Simulation summary

## a single In adatom on Si(111), with one CH3 on each top Si atom, unreacted with the surface
r2SCAN+rVV10 results
remark: this method missed its lab check
energy released on adsorbing a free atom from vacuum (positive if exothermic): 0.28 eV

## lone Sn adatom on pristine Ge(100) (asymmetric dimers, p(2×2) periodicity), unreacted with the surface
r2SCAN+rVV10 results
remark: this method missed its lab check
energy released on adsorbing a free atom from vacuum (positive if exothermic): 3.19 eV

## a single Re adatom on Ta(110), unreacted with the surface
r2SCAN+rVV10 results
remark: this method missed its lab check
energy released on adsorbing a free atom from vacuum (positive if exothermic): 7.00 eV

## lone iron adatom on monolayer MoTe2, unreacted with the surface
PBEsol results
remark: the same calculation in r2SCAN+rVV10 missed its lab check; an atom lies within the surface
energy released on adsorbing a free atom from vacuum (positive if exothermic): 4.31 eV

## a single Ni adatom on β-Si3N4(10-10) with 4.5 NH2 and 4.5 NH per nm², unreacted with the surface
rev-vdW-DF2 results
remark: the same calculation in r2SCAN+rVV10 missed its lab check; may include a change of the surface itself; an atom lies within the surface; the program warned about an electronic state
energy released on adsorbing a free atom from vacuum (positive if exothermic): 1.99 eV

## single Co adatom on bare bixbyite In2O3(111), including any reaction with the surface
rev-vdW-DF2 results
remark: the same calculation in r2SCAN+rVV10 missed its lab check; it reacts with the surface, and a lower structure may well be missing
energy released on adsorbing a free atom from vacuum (positive if exothermic): 3.65 eV

## one adsorbed Re atom on an Ti(0001) substrate, unreacted with the surface
r2SCAN+rVV10 results
remark: this method missed its lab check; the slab's magnetism may be an artefact
energy released on adsorbing a free atom from vacuum (positive if exothermic): 6.21 eV

## Mo/m-ZrO2(-111) (single adatom, clean surface), unreacted with the surface
rev-vdW-DF2 results
remark: the same calculation in r2SCAN+rVV10 missed its lab check; rests on an intact structure that is metastable against reacting with the surface
energy released on adsorbing a free atom from vacuum (positive if exothermic): 1.92 eV

## In adatom on single-layer 1T-HfS2, unreacted with the surface
PBEsol results
remark: the same calculation in r2SCAN+rVV10 missed its lab check
energy released on adsorbing a free atom from vacuum (positive if exothermic): 2.51 eV